Computed values

GGA-PBEsol run on cobalt in P6₃/mmc, random substitution of cobalt by silicon, 3.1 per 100 host sites, ferromagnetic initial configuration finished: average magnitude of the atomic magnetic moments = 1.46 μ_B, max. abs. site magnetic moment = 1.58 μ_B
optB88-vdW//rev-vdW-DF2 run on breakdown of CCHCHCCCO already adsorbed on iridium (211) into CCHCHCC* and CO* (remark: the same calculation in rev-vdW-DF2 missed its lab check) finished: activation energy from the adsorbed reactant = 0.14 eV
r²SCAN run on an As dangling bond (backed by two Ga and one Al) near the interface of Al2O3 on As-terminated GaAs(001), 1.0 Å into the GaAs from interface 2, the lower As-terminated (001) face of GaAs against Al2O3, total charge 0, reaction: As-H → bare As + H in a nearby bond (remark: one path at one site in one model; the bonds that change differ from those named; the products have a lower arrangement; not checked against measurements) finished: reverse reaction barrier = 0.47 eV, reaction energy = 1.12 eV
RPBE + dilute-defect thermodynamics with r2SCAN vibrations run on scandium monosilicide in Cmcm, Si-on-Sc antisite defect (remark: not checked against measurements) finished: log10 of the equilibrium defect concentration per lattice site at 400 °C in the stoichiometric crystal = -17.8, log10 of the equilibrium defect concentration per lattice site at 400 °C with 0.2 at.% excess Sc = -40.7, log10 of the equilibrium defect concentration per lattice site at 400 °C with 0.2 at.% excess Si = -2.7
RPBE//rev-vdW-DF2 run on NH₂* on Si-terminated IrSi(011) (axis setting b < a < c), surface cell area 1.57 nm² (remark: not checked against measurements) finished: average formation energy per adsorbate with respect to NH₃ and H₂ gases, 0.6 adsorbates/nm² = -0.58 eV, average formation energy per adsorbate with respect to NH₃ and H₂ gases, 2.5 adsorbates/nm² = -0.49 eV, average formation energy per adsorbate with respect to NH₃ and H₂ gases, 5.1 adsorbates/nm² = -0.48 eV
r2SCAN on r2SCAN+rVV10 geometries run on (111) face of TiN with a full O adlayer, one-third H-capped, occupying the positions of the missing next N layer, surface Ti atom (bonded to 3 O, and to F of the adsorbate; 0.6 Å above the adsorbate-free surface's top heavy atom) beside adsorbed atomic F, 1.08 nm⁻² coverage (remark: an idealized termination; a bond of the surface opens) finished: ground-state q_Bader(Ti) = 2.22 e, Q_Bader of Ti (final state, incl. core-hole charge) = 1.85 e
ωB97X-D3(BJ) run on gaseous MnS2⁺, triplet, rearranged, cation of: manganese disulfide finished: closest Mn-S distance = 2.237 Å, angle S-Mn-S = 51 degrees
PBEsol on r2SCAN+rVV10 geometries run on vacancy of oxygen at the 180-degree domain wall on (100) in polar orthorhombic (Pca21) HfO₂, defect of charge 0 at the 4-coordinated O site (0.25, 0.25, 0.25) in paraelectric parent coordinates, one per 51 Å² of wall, tetragonal pattern unreversed, polar layers unshifted, oxygen staying within its cation tetrahedron as the wall advances (remark: not checked against measurements; the fixed cell favours places midway through a step; depends on the cell's width) finished: Ea for the wall step through the defect, easier direction = 0.285 eV, migration barrier for the domain-wall step through the defect, harder direction = 0.318 eV, highest overall energy barrier for domain-wall motion past the defect in the easier direction = 0.373 eV, overall DW propagation barrier across the defect site (harder direction) = 0.408 eV
PBE0-D3(BJ) run on gaseous [Mo(OH)4]2 (remark: a ground state's spin is unsure) finished: shortest center-to-ligand Mo-O distance = 1.878 Å, maximum Mo-O distance between the central atom and its ligands = 2.204 Å, intrinsic atomic orbital partial charge on the central molybdenum = 1.63 e, Bader charge of the central Mo atom = 2.31 e, d(M···M), M = central atom = 3.346 Å
r2SCAN with HSE06 band edges run on HZO in Cmmm, Cr at an interstitial site (remark: a lower state may be missing; such peaks were too low in GaN) finished: emission peak energy for radiative hole capture in charge state +2 = 2.52 eV
r2SCAN+rVV10 run on amorphous Si₃N₄, surface groups: 4.3 NH₂/nm² + 4.3 NH/nm², reaction RuCpEt(CO)2 → RuC9H10O2* (in which the surface's Si-N bond parts; RuCpEt(CO)2 = dicarbonyl(cyclopentadienyl)(ethyl)ruthenium) at a full inhibitor layer of acetylacetone (enol) (bound by Hacac + NH2* → C5H7O2* + NH3; 3.4 per nm²), less one molecule per cell,, 1.16 nm² supercell (remark: one patch of a glass that a learned potential made; the slab has a lower form) finished: atoms-in-molecules (AIM) charge of the reacting Si atom at the transition state = 3.08 e, atoms-in-molecules (AIM) charge of the reacting N atom at the transition state = -1.35 e, atoms-in-molecules (AIM) charge of the reacting C atom at the transition state = 0.99 e, atoms-in-molecules (AIM) charge of the reacting O atom at the transition state = -1.41 e
B3LYP-D4/C-PCM run on SiH₂(SiH₃)-SiH₃ + ClO⁻ reaction in water (Si–Si bond oxidation, silicon cluster model), 3 extra explicit H2O, [etchant] = 1 M, multistep oxidation pathway (remark: this method missed its lab check) finished: Gibbs free energy increase at 25 °C between the two points that define the ωB97M-V barrier = 64.3 kJ mol⁻¹
ωB97X-D3(BJ) run on gaseous TiF3(NH3)⁺, singlet, cation of: amminetrifluorotitanium finished: q_Hirshfeld(Ti) = 0.96 e, partial charge per F atom (Hirshfeld) = -0.15 e, net charge on the ammine ligand from Hirshfeld population analysis = 0.48 e
HSE06 ΔSCF run on Al₂O₃ on In₀.₅Ga₀.₅As(001) (As-term.), In atom (bonded to 4 As at 2.61 to 2.62 Å; 8.4 Å into the In0.5Ga0.5As from the interface) in a stack (remark: atoms' shifts narrowly missed their lab check; one small model of the interface; the alloy is an ordered stand-in) finished: In 3d core-level shift with respect to the mean binding energy in the In₀.₅Ga₀.₅As interior = -0.01 eV
r2SCAN+rVV10 run on amorphous SiO₂ surface carrying 4.1 × 10¹⁴ OH/cm², band of the O-H stretch of hydrogen-bonded OH bonded to Si (the 3rd highest in wavenumber of 3 such; one mode per cell) at the reacting site after the step O-H* + SiMe3(NMe2) → O-SiMe2(NMe2)* + CH4, cell area 1.5 nm² (remark: one small patch, and a learned potential made the glass; noisy force constants; the product may have lower forms) finished: interatomic force constant along the bond axis, from the Cartesian Hessian = 22.0 eV/Å²
PBEsol on r2SCAN+rVV10 geometries run on Fe_Ga at the 180° (101̄0) domain wall in wurtzite GaN, inversion domain boundary of zigzag IDB* type, charge state 0, wall area per defect 99 Å² (remark: not checked against measurements) finished: trapping energy of the defect at the domain wall, positive if attractive = 0.076 eV, absolute difference in defect energy between the two domains = 0.000 eV
rev-vdW-DF2 run on clean Ti(0001) surface with adsorbed methanol, adsorbed without dissociation, 0.84/nm² (remark: the same calculation in r2SCAN+rVV10 missed its lab check; the program warned about an electronic state; at best metastable, as a reacted form is lower in r2SCAN+rVV10) finished: adsorption energy, defined as E(adsorbate/surface) − E(surface) − E(free adsorbate) = -1.04 eV
RPBE//r2SCAN+rVV10 run on clean Ge(001)-(2×1) surface, reaction Si2H6(g) → Si2H5* + H* (dissociative adsorption; Si2H5 goes to the Ge atom and H to the Si atom) at the two atoms of one dimer (bare Ge and bare Si), 2.56 nm² surface cell (remark: not checked against measurements) finished: E_ads before reaction (negative = bound) = 0.24 eV, overall reaction energy, from the separated reactants to the product = -1.12 eV
r2SCAN + T-matrix and Boltzmann transport run on BN in F-43m, Sn on B's site, charge +1, no free-carrier scattering (remark: this method missed its lab check on dopants that give free carriers; the defect's scattering is probably a little low) finished: phononic thermal conductivity at 300 K with 1 × 10¹⁷ defects per cubic centimeter = 808 W/m·K, lattice thermal conductivity κL (300 K, 1e18 defects/cm³) = 773 W/m·K, κph (T = 300 K, n_def = 1 × 10¹⁹ cm⁻³) = 630 W/m·K, kph (300 K, defect conc. 1e20 cm⁻³) = 300 W/m·K, lattice thermal conductivity (LTC) with 1 × 10^21 defects/cm^3 at T = 300 K = 76.9 W/m·K
r²SCAN run on a-InGaZnO₄ obtained at a quenching rate of 3 K ps⁻¹, O atom (neighbours Ga at 1.89 Å (which has 3 O), In at 2.15 Å (6 O), Zn at 2.16 Å (5 O), In at 2.30 Å (6 O); 3.28 Å from the defect) at an O vacancy (charge +1; the missing O was bonded to 1 Ga and 2 Zn; nearest metals Ga at 1.8 Å, Zn at 2.1 Å, Zn at 2.1 Å, Zn at 3.2 Å and Zn at 3.5 Å) (remark: not checked against measurements; a learned potential made the glass; this form is never the stable one in HSE06) finished: oxygen-17 isotropic hyperfine coupling (HFC) = -32.8 MHz, ¹⁷O hyperfine coupling Axx (smallest-magnitude principal value) = -23.3 MHz, ¹⁷O hyperfine coupling Ayy (intermediate-magnitude principal value) = -23.5 MHz, ¹⁷O hyperfine principal value (largest in magnitude) = -51.6 MHz
rev-vdW-DF2 run on the reaction MoO2F2* → MoOF2* + O* on Mo(321) (remark: this method missed its lab check; it probably has a faster way to split) finished: activation energy from the adsorbed reactant = 0.40 eV, apparent activation barrier, referenced to the gas-phase reactant = -4.79 eV
ωB97M-V/SMD//B3LYP-D4 run on Si–N bond cleavage in Si(OH)₃-NHCH₃ (a cluster model of SiCN) by HF in aqueous solution, 3 additional explicit water molecules, 1 M etchant, associative mechanism (remark: this method missed its lab check; ωB97M-V's Si-N barriers are far below those from measured etch rates) finished: gas-phase electronic energy term in the Gibbs free energy barrier ΔG‡ at 25 °C = 95.8 kJ mol⁻¹, implicit-solvent correction to the activation free energy at 25 °C = -61.4 kJ mol⁻¹, zero-point component ΔE_ZPE of the Gibbs activation energy at 25 °C = -10.5 kJ mol⁻¹, ΔH‡_thermal (25 °C, excl. ZPE) = 1.4 kJ mol⁻¹, entropic contribution (−TΔS‡) to the Gibbs free energy of activation at 25 °C = -4.3 kJ mol⁻¹
CCSD(T)//ωB97X-D3(BJ) run on dissociative ionization of gaseous HfCl₂Br₂ into HfCl₂Br + Br⁺ + 2 e⁻ by electron impact (remark: not checked against measurements) finished: thermochemical threshold at 0 K = 16.18 eV
r2SCAN-D4//ωB97X-D3(BJ) run on ZnF + F⁻ channel of DEA to gaseous ZnF₂ (remark: not checked against measurements) finished: thermochemical threshold at 0 K = 1.79 eV
r2SCAN + spin-orbit coupling + Boltzmann transport with a constant mean free path run on HfRuSb in F-43m, r2SCAN structure (remark: the same calculation in r2SCAN missed its lab check) finished: apparent carrier density 1/(e·abs(⟨RH⟩)) at 295 K = 2.76 ×10²² cm⁻³, Hall mobility μH at 295 K per nanometer of mean free path = 2.11 cm²/Vs
rev-vdW-DF2 run on reaction Ru(C2H5)Cp(CO)2* + O* → Ru(CH3CH)Cp(CO)2* + OH* on Ru(10-15) finished: stretched C-H bond length in the TS geometry (bond breaking) = 1.56 Å, H-O bond length in the transition state (forming bond) = 1.11 Å, magnitude of the imaginary frequency at the transition state in the rigid-slab approximation = 878 1/cm, net charge on the adsorbate at the saddle point (Bader partitioning) = -1.26 e, ZPVE correction to the forward barrier height = -0.08 eV
ωB97X-D3(BJ) run on gaseous dmbd, name: 2,3-dimethyl-1,3-butadiene finished: energy of zero-point vibrations = 3.890 eV
DFT-LDA run on Ce-doped o-HfO₂ (Pca2₁) at 12.5% of the cation sites, with the dopants layered in successive adjacent cation planes perpendicular to b, σ = 0, Hf₂₈Ce₄O₆₄ supercell finished: average low-frequency dielectric constant at constant strain = 24.5, static k value along the long a-axis at fixed strain = 21.1, static dielectric constant along b at fixed strain = 25.9, static dielectric constant along the polar c axis at fixed strain = 26.4
PBEsol + Landauer transport run on hcp Zr (213̄4) twin boundary (remark: the same calculation in r2SCAN missed its lab check; may depend on the cell's size) finished: area-specific resistance = 2.64 fΩ m², average reflection probability R = 59.9 %, area-normalised Landauer conductance, G/A = 0.2271 ×10¹⁵ S/m²
B2GP-PLYP-D3(BJ)//ωB97X-D3(BJ) run on the gas-phase dissociation Rh(MeCp)(CO) → Rh(CO) + MeCp (remark: not checked against measurements; a ground state's spin is unsure) finished: bond strength (BDE, 0 K) = 3.22 eV
GGA-PBEsol run on cobalt aluminide in Pm3̄m, freestanding NW (wire axis ∥ [111], D = 0.84 nm), 24 atoms per unit cell, composition Al₁₂Co₁₂ finished: largest local magnetic moment on any atom = 0.69 μ_B, lowest site magnetic moment (largest moment taken as positive) = -0.02 μ_B, signed sum of atomic magnetic moments in the 24-atom cell = 5.98 μ_B
CCSD(T)//ωB97X-D3(BJ) run on the gas-phase dissociative electron attachment e⁻ + CH2SH → HSCH + H⁻, parent molecule: sulfanylmethyl radical (remark: not checked against measurements) finished: thermochemical threshold at 0 K = 2.98 eV